{"compound": "wurtzite GaN", "space_group": "P63mc", "system": "B on Ga's site next to Sc on Ga's site, charge +1, spin 1/2, about Cs symmetry, nucleus: N with 3 Ga at 1.94 to 1.96 Å, with the most spin", "method": "PBEsol on HSE06 geometries", "isotropic ¹⁴N hfcc [MHz]": 20.2, "nitrogen-14 anisotropic hyperfine parameter (A∥ − a)/2 [MHz]": 28.5, "CQ(¹⁴N) [MHz]": 2.77, "Voronoi atomic spin population ρ [electrons]": 0.629}
{"compound": "wurtzite AlN", "space_group": "P6_3mc, #186", "system": "O replacing N next to Ti replacing Al, charge +1, spin 1/2, about Cs symmetry, nucleus: N with 3 Al at 1.88 to 1.89 Å and 1 Ti at 2.07 Å, 2.07 Å from the atom with the most spin", "method": "DD-PBE0 on HSE06 geometries", "isotropic ¹⁴N hfcc [MHz]": -3.05, "nitrogen-14 anisotropic hyperfine parameter (A∥ − a)/2 [MHz]": 1.51, "CQ(¹⁴N) [MHz]": 0.27, "Voronoi atomic spin population ρ [electrons]": 0.030}
{"compound": "β-Si3N4", "space_group": "P63/m", "system": "Pd on Si's site, charge +1, spin 1/2, about Cs symmetry, nucleus: N with 2 Si at 1.72 to 1.74 Å and 1 Pd at 1.96 Å, 1.96 Å from the atom with the most spin, mean of 2 alike", "method": "DD-PBE0 on HSE06 geometries", "isotropic ¹⁴N hfcc [MHz]": 6.32, "nitrogen-14 anisotropic hyperfine parameter (A∥ − a)/2 [MHz]": 11.2, "CQ(¹⁴N) [MHz]": 3.90, "Voronoi atomic spin population ρ [electrons]": 0.173}
{"compound": "cubic Y2O3", "space_group": "Ia-3, #206", "system": "Ca replacing Y next to N replacing O, charge +2, spin 1, on the Y site with 6 O at a mean 2.28 Å, about C1 symmetry, nucleus: N with 1 O at 1.26 Å, 1 Ca at 2.45 Å and 2 Y at 2.67 to 2.70 Å, part of the defect and with the most spin", "method": "r2SCAN on HSE06 geometries", "remark": "in a test radical the isotropic part was over 25% off the all-electron value", "isotropic ¹⁴N hfcc [MHz]": 36.3, "nitrogen-14 anisotropic hyperfine parameter (A∥ − a)/2 [MHz]": -18.3}